Calculated properties

Task: estimate the r2SCAN+U result for TaMnCa2O6 (P2_1/m).
Answer: ⟨q_Bader⟩(Ca) 1.60 e, ⟨q_Bader⟩(Mn) 1.84 e, ⟨q_Bader⟩(Ta) 2.98 e and ⟨q_Bader⟩(O) -1.34 e